Calculated properties

| Compound | Space group | Functional | Remark | net spin moment [μ_B/atom] |
|---|---|---|---|---|
| AgGd$_2$In$_3$ | Pmm2 | r2SCAN | - | 0.00 |
| In8GaSi7O28 | Cm | B3LYP | the magnetic order is undecided | 0.02 |
| Zr4PbC3 | R-3m | r2SCAN | - | 0.00 |
| Fe$_2$Se$_4$V | C2/m | r2SCAN | - | 0.00 |